{"formula": "Si hopping along O-Si⁴⁺-O at a thick Si(001)/SiO2 interface, model A (around 18: Si-O-Si 136° and 129°) at +0.7% strain", "xc": "PET-MAD (a learned potential)", "energy of formation relative to the atom in the silicon crystal [eV]": 4.09, "E_m [eV]": 1.05}
{"formula": "jump of phosphorus along O–Si(IV)–O around site 128 in model D of amorphous SiO₂ (∠Si–O–Si = 150° and 133°)", "xc": "hybrid DFT (HSE06)", "energy of formation relative to the atom in the silicon crystal [eV]": 4.53, "reaction energy ΔE for the diffusion step [eV]": -1.85, "E_m [eV]": 1.90}